formula, symmetry, case, method, remark, ω_max(Γ) [cm-1]
Fe3Sn, Fm-3m, -, MACE-MPA-0 (machine-learned potential), without LO-TO splitting, 225
NbAg3S4, No. 215, -, LDA, without LO-TO splitting, 390
CdZnTe2, R3m, -2.25% biaxial strain in the (0001) plane, LDA, without LO-TO splitting, 186
In6PAs5, No. 156, -2.4% biaxial strain in the (0001) plane, r²SCAN, without LO-TO splitting, 324
SnNbS4, -, 2D sheet, PBE, without LO-TO splitting, 317
B2 FeTi, -, -, PBE, without LO-TO splitting, 244
LiCs2SbI6, No. 225, -1.5% biaxial strain in the (001) plane, PBEsol, without LO-TO splitting, 234
B2CTe, No. 156, -, LDA, without LO-TO splitting, 930